| Crystal | Symmetry | System | Method | Remark | Result |
|---|---|---|---|---|---|
| Ti2Sn | P63/mmc | - | r2SCAN+rVV10 | - | ratio of the second-greatest to the greatest of the three principal plasma energies 0.57; share of sunlight that a flat surface absorbs 45 %; transmittance of daylight through a film 10 nm thick 24 %; plasmonic quality −ε1/ε2 at 633 nm 0.00; reflectance at 633 nm 51 %; contrast of the reflectance between polarisations at 633 nm 1 points |
| tetragonal Ca5Ge3 | I4/mcm | wavelength: 225, thickness: 10 | DFT (r2SCAN) | only rough, in a semimetal | ratio of the second-greatest to the greatest of the three principal plasma energies 1 |
| Ni8Ge2B3 | Pmmn | - | r2SCAN+rVV10 | - | ratio of the second-greatest to the greatest of the three principal plasma energies 0.91; share of sunlight that a flat surface absorbs 43 %; transmittance of daylight through a film 10 nm thick 21 %; plasmonic quality −ε1/ε2 at 633 nm 0.08; reflectance at 633 nm 59 %; contrast of the reflectance between polarisations at 633 nm 4 points |
| hexagonal Sr2Au3In4 | P-62m | - | DFT (r2SCAN) | - | ratio of the second-greatest to the greatest of the three principal plasma energies 0.50; share of sunlight that a flat surface absorbs 35 %; transmittance of daylight through a film 10 nm thick 23 %; plasmonic quality −ε1/ε2 at 633 nm 0.22; reflectance at 633 nm 58 %; contrast of the reflectance between polarisations at 633 nm 2 points |
| tetragonal LaPtGa3 | I-4m2 | - | DFT (r2SCAN) | - | ratio of the second-greatest to the greatest of the three principal plasma energies 0.97; share of sunlight that a flat surface absorbs 42 %; transmittance of daylight through a film 10 nm thick 22 %; plasmonic quality −ε1/ε2 at 300 nm 0.03; reflectance at 300 nm 45 %; contrast of the reflectance between polarisations at 300 nm 2 points |
| Mo3S4 | R-3 | - | DFT (r2SCAN) | - | ratio of the second-greatest to the greatest of the three principal plasma energies 1; share of sunlight that a flat surface absorbs 59 %; transmittance of daylight through a film 200 nm thick 0.00 %; plasmonic quality −ε1/ε2 at 555 nm 0.00; reflectance at 555 nm 41 %; contrast of the reflectance between polarisations at 555 nm 0 points |
| rhombohedral TmIr3Ge7 | R-3c | - | DFT (r2SCAN) | only rough, in a semimetal | ratio of the second-greatest to the greatest of the three principal plasma energies 1 |
| orthorhombic Hf4PdCu | Cmmm | - | DFT (r2SCAN) | - | ratio of the second-greatest to the greatest of the three principal plasma energies 0.97; share of sunlight that a flat surface absorbs 42 %; transmittance of daylight through a film 10 nm thick 19 %; plasmonic quality −ε1/ε2 at 633 nm 0.00; reflectance at 633 nm 57 %; contrast of the reflectance between polarisations at 633 nm 3 points |
| hexagonal BaCuBi | P6_3/mmc | wavelength: 555, thickness: 200 | DFT-PBEsol | only rough, in a semimetal | ratio of the second-greatest to the greatest of the three principal plasma energies 1 |
| tetragonal YTiSi | P4/nmm | - | DFT (r2SCAN) | - | ratio of the second-greatest to the greatest of the three principal plasma energies 1; share of sunlight that a flat surface absorbs 52 %; transmittance of daylight through a film 10 nm thick 25 %; plasmonic quality −ε1/ε2 at 633 nm 0.00; reflectance at 633 nm 48 %; contrast of the reflectance between polarisations at 633 nm 8 points |
| Cu2AsS4 | I-42m | - | r2SCAN+rVV10 | - | ratio of the second-greatest to the greatest of the three principal plasma energies 1; share of sunlight that a flat surface absorbs 70 %; transmittance of daylight through a film 10 nm thick 69 %; plasmonic quality −ε1/ε2 at 633 nm 0.00; reflectance at 633 nm 26 %; contrast of the reflectance between polarisations at 633 nm 3 points |
| monoclinic Cr2TiTe4 | C2/m | - | DFT (r2SCAN) | only rough, in a semimetal | ratio of the second-greatest to the greatest of the three principal plasma energies 0.93 |
| hexagonal YSi2 | P6/mmm | - | DFT (r2SCAN) | - | ratio of the second-greatest to the greatest of the three principal plasma energies 1; share of sunlight that a flat surface absorbs 30 %; transmittance of daylight through a film 10 nm thick 21 %; plasmonic quality −ε1/ε2 at 633 nm 0.85; reflectance at 633 nm 71 %; contrast of the reflectance between polarisations at 633 nm 26 points |
| monoclinic Cu2ZrTe3 | C2/m | wavelength: 633, thickness: 10 | DFT-PBEsol | only rough, in a semimetal | ratio of the second-greatest to the greatest of the three principal plasma energies 0.35 |
| tetragonal HfZn2Ga | P4/mmm | - | r2SCAN+rVV10 | - | ratio of the second-greatest to the greatest of the three principal plasma energies 1; share of sunlight that a flat surface absorbs 46 %; transmittance of daylight through a film 10 nm thick 22 %; plasmonic quality −ε1/ε2 at 633 nm 0.00; reflectance at 633 nm 42 %; contrast of the reflectance between polarisations at 633 nm 4 points |
| rhombohedral MnNi4Zn3 | R-3m | - | DFT (r2SCAN) | - | ratio of the second-greatest to the greatest of the three principal plasma energies 1; share of sunlight that a flat surface absorbs 38 %; transmittance of daylight through a film 10 nm thick 30 %; plasmonic quality −ε1/ε2 at 633 nm 0.28; reflectance at 633 nm 57 %; contrast of the reflectance between polarisations at 633 nm 6 points |